Simulation summary

Crystal, Space group, Case, Functional, Remark, Result, experiment
4H-silicon carbide, -, [1-100]–[11-20] shear strain: +1.5%, evGW@r2SCAN, -, calculated smallest direct gap 4.659 eV, "unstrained SiC (cubic, F-43m): smallest direct gap 6.0 eV (300 K)"
Al4CuCoTi2, R-3m, -0.5% isotropic strain within the (11-20) plane, EAM (force field), -, volume 16.0 Å³/atom, -
Ni4Ti3Mg, R-3m, -, PBEsol, -, volume 13.3 Å³/atom, -
Cu3Ag4Co, Pm, -, PET-OMat-S (machine-learned potential), -, bulk modulus 109 GPa, -
Cs2MnF6 (cesium hexafluoromanganate(IV)), P-3m1, +1% isotropic strain within the (0001) plane, PBEsol, -, volume 17.8 Å³/atom, -
Pt5Cr, Cmmm, -, PBEsol, -, energy of formation -0.17 eV/atom, -
Ge4SiC3, R3m, -, PET-MAD-S 1.6 (machine-learned potential), -, volume 15.0 Å³/atom, -
Ag3Sb2, Ibam, -, r2SCAN, -, volume 22.6 Å³/atom, -
Ir4Ta4NaBa3, I4mm, -, PET-MAD-S 1.6 (machine-learned potential), without LO-TO splitting, top optical phonon 220 cm-1, -
InAlMn2N, P4/mmm, -, PBEsol, -, volume 12.7 Å³/atom, -
MoW2ZrSe3S5, Pm, [100] axis strained uniaxially by +0.5%, rev-vdW-DF2, -, "density of states within about 0.4 eV of the Fermi level 0.313 states/eV per atom; energy relative to the unstrained cell 0.235 meV/atom; uniaxial stress, positive in tension 0.826 GPa", -
Co2SiGe, P21, -, HSE06, -, energy of formation -0.12 eV/atom, -